DFT results

- gaseous AgF2, name: silver difluoride: r²SCAN-D4//ωB97X-D3(BJ) (remark: not checked against measurements; a ground state's spin is unsure) adiabatic IE 12.40 eV
- isolated system of one neutral argon atom and one neutral molybdenum atom, lowest-lying state found, measured from the free-atom dissociation limit: scalar-relativistic Hartree-Fock (remark: not checked against measurements) energy relative to the separated atoms at R = 1.2 Å 60.71 eV, energy relative to the separated atoms at R = 1.3 Å 42.41 eV, energy relative to the separated atoms at R = 1.4 Å 30.04 eV, energy relative to the separated atoms at R = 1.5 Å 21.45 eV, energy relative to the separated atoms at R = 1.6 Å 15.42 eV, energy relative to the separated atoms at R = 1.8 Å 7.963 eV
- amorphous HfO2 film surface with an areal OH density of 6.7/nm², reaction O-H* + Ru(tmm)(CO)3 → O-Ru(CO)3(tmm·H)* (Ru(tmm)(CO)3 = tricarbonyl(trimethylenemethane)ruthenium) at a full inhibitor layer of aniline (bound by aniline + OH* → C6H6N* + H2O; 4.2 per nm²), less one molecule per cell,, A = 1.19 nm², P = 10 Pa: transition-state theory on r²SCAN+rVV10 (remark: not checked against measurements; one patch of a glass that a learned potential made; the product can fall back, so it assumes a further step that takes 1 s; with estimated vibrations) log10(r_net / s⁻¹) per site at 150 °C, competing reactions neglected -31.3, log10(r_net / s⁻¹) per site at 250 °C, competing reactions neglected -26.5, log10(r_net / s⁻¹) per site at 350 °C, competing reactions neglected -24.5
- gas-phase reaction SnH3(iBu) → SnH2 + isobutane: transition-state theory on PBE0-D3(BJ) (remark: not checked against measurements) lg(k∞/s⁻¹) at T = 200 °C -10.6, lg(k∞/s⁻¹) at T = 300 °C -6.4, lg(k∞/s⁻¹) at T = 400 °C -3.5
- tantalum disilicide(11-21) slab (P6422, hexagonal), outer planes as cut: Si/TaSi/Si/TaSi at depths of 0.0/0.1/1.5/1.6 Å: rev-vdW-DF2 (remark: not checked against measurements) E_surf 2.69 J/m²
- free-standing wurtzite (P6_3mc) ZnO(0001) slab with 6 cation layers, bare, faces named by its polarization as cut: one-shot HSE06 on r²SCAN+rVV10 orbitals and geometries (remark: not checked against measurements; the film left that phase as it relaxed, and what it became depends on the search; the k-mesh can miss a band edge) surface ionization energy at the positive end of the polarization 6.47 eV, ionisation energy at the polarisation's negative face 6.46 eV, electron affinity χ of the positively poled surface 3.45 eV, electron affinity χ of the negatively poled surface 3.44 eV, calculated E_gap (counting any surface states) 3.02 eV
- molybdenum (Im-3m, cubic), interstitial N atom: GGA-PBEsol (remark: not checked against measurements) formation energy relative to the most stable N site 0.00 eV
- amorphous HfO2 capacitor with TiN(001) electrodes, O atom (bonded to 2 Hf at 1.98 to 2.04 Å and 1 Ti at 2.22 Å; 2.2 Å into the amorphous HfO2 from the electrode's outer plane) in a stack: PBEsol ΔSCF on r²SCAN geometries (remark: atoms' shifts narrowly missed their lab check; one small model of the interface; the stack has a lower, rebuilt form; the oxide's binding energies are probably too high) BE(O 1s) from the Fermi level after calibration against a single measured line 531.03 eV
- clean Cu(111) surface, tricarbonyl(2,3-dimethylbutadiene)ruthenium adsorbed on a full inhibitor layer of pyridine (bound by pyridine → C5H4N* + ½ H2; 4.7 per nm²), 1.48 nm² of surface per supercell: optB88-vdW//r²SCAN+rVV10 (remark: not checked against measurements) molecular ΔE_ads (negative for binding) -0.65 eV
- amorphous HfOF2, reaction Hf* + F* + HCl(g) → HfCl* + HF(g) at a top Hf atom (originally bonded to 6 F), 1.39 nm² cell: HSE06-D3(BJ)//r²SCAN+rVV10 (remark: not checked against measurements; one site of one small amorphous model) ΔE_uptake of the ligand 0.17 eV
- splitting of the Sn–N bond of Sn(OH)3-NHSn(OH)3 (a molecular model of the oxidised surface of tin nitride) on reaction with H3PO4 in water, 3 additional explicit H₂O, etchant at 1 mol L⁻¹, path starting with binding of the new group at the metal center: PBE0-D3(BJ)/SMD//B3LYP-D4 (remark: this method missed its lab check; includes the metal's uptake of water; the metal may hold too few waters; forms with a further bridge, which can be much lower, were left out) ΔG_RC relative to isolated reactants (T = 25 °C) -66.7 kJ/mol, G(TS1) − G(separated reactants) for Sn–O formation at 25 °C -50.8 kJ/mol, ΔG(separated reactants → intermediate) at 25 °C, with the bond still intact and a new ligand other than water on the metal -113.4 kJ/mol, G(product complex) − G(separated reactants) at 25 °C -84.6 kJ/mol
- hydroxylated α-Al2O3(0001), with 15.3 bridging OH per nm², surface O atom (bonded to H and Al, and to Al of the adsorbate; donating 2 H bonds to O; 0.2 Å above the adsorbate-free surface's top heavy atom) beside the adsorbed product of the step O-H* + O-AlMe(OiPr)* → (O)2Al(OiPr)* + CH4 (earlier: AlMe2(OiPr) monomer binds at O-H and loses Me as CH4), coverage 0.73 per nm²: r²SCAN on r²SCAN+rVV10 geometries (remark: the product may have lower forms) ground-state Bader charge of O -1.55 e, Bader charge on O in the core-hole state, including the charge of the hole -0.95 e
- amorphous InGaZnO4 (cooled at 270 K/ps), O atom (bonded to 2 Ga and 1 Zn; 2.75 Å from the defect) at interstitial H (charge +1; as a hydroxyl; nearest metals Ga at 2.3 Å, Ga at 2.7 Å, Zn at 2.7 Å, In at 2.8 Å and Zn at 3.0 Å): r2SCAN meta-GGA (remark: not checked against measurements; a learned potential made the glass; without the cell's charged background, about 0.2 eV higher per unit of positive charge; with the core hole its sign may differ) O 1s XPS binding energy shift (initial-state approximation) referenced to the mean of all O sites in the defect-free film 0.09 eV, O 1s BE shift (initial state only, same atom, defective minus pristine) 0.07 eV
- gaseous PH(NH2), name: amidohydridophosphorus: ωB97M-V//ωB97X-D3(BJ) (remark: not checked against measurements) vertical detachment energy of the anion 1.00 eV
- dissociation of adsorbed C2H5 into adsorbed C2H4 and H on Rh(211): harmonic transition-state theory on rev-vdW-DF2 (remark: this method missed its lab check on barriers) log₁₀ of the forward rate constant k_f (s⁻¹) at 200 °C 11.9, log₁₀ of the forward rate constant k_f (s⁻¹) at 300 °C 12.1, log₁₀ of the forward rate constant k_f (s⁻¹) at 400 °C 12.2, log10 k_b (s⁻¹ per site, unit coverages) at 300 °C 7.8
- ZnCl* → Zn* + Cl* on Ir(111): rev-vdW-DF2 (remark: this method puts whole depositions too far uphill) ΔE of reaction with adsorbates at infinite separation 0.18 eV